CsHgBrCl2 in P4/mbm / HSE06 hybrid DFT / calculated band gap 1.2 eV